Calculated properties

TiAgF6 in P-1 by PBEsol => calculated largest spacing between adjacent energy levels near the Fermi level 2.466 eV, calculated energy gap between occupied and unoccupied states 0.218 eV
antiperovskite Rb3AuO in Pm-3m, Se substituting for O, 1 in 7 by optB88-vdW => calculated largest spacing between adjacent energy levels near the Fermi level 0.460 eV, calculated energy gap between occupied and unoccupied states 0.460 eV
MgCaSrPSb in Cc, monoclinic by MS2 => calculated largest spacing between adjacent energy levels near the Fermi level 1.117 eV, calculated energy gap between occupied and unoccupied states 1.117 eV
bismuth selenobromide, neutral Va_Br defect in a sheet, 36-atom cell by sX-LDA => calculated largest spacing between adjacent energy levels near the Fermi level 1.210 eV, calculated energy gap between occupied and unoccupied states 0.309 eV, total spin moment m_s of the cell 1 Bohr magnetons
ordered In0.75Al0.25As in Pm, monoclinic by HISS => calculated largest spacing between adjacent energy levels near the Fermi level 1.221 eV, calculated energy gap between occupied and unoccupied states 1.221 eV
Zn5MgS5Te in P3m1, trigonal by sX-LDA => calculated largest spacing between adjacent energy levels near the Fermi level 0.905 eV, calculated energy gap between occupied and unoccupied states 0.905 eV
Fr2NaRhF6 in Fm-3m, O substituting for F, 1 in 18 by HISS => calculated largest spacing between adjacent energy levels near the Fermi level 2.700 eV, calculated energy gap between occupied and unoccupied states 0.000 eV, total spin moment m_s of the cell 1 Bohr magnetons, largest atomic spin magnetic moment 0.650 Bohr magnetons
tantala in Cmmm, orthorhombic by DD-RSH-CAM => calculated largest spacing between adjacent energy levels near the Fermi level 4.731 eV, calculated energy gap between occupied and unoccupied states 4.731 eV; vs experiment: Ta2O5 (phase not stated): band gap = 3.9 eV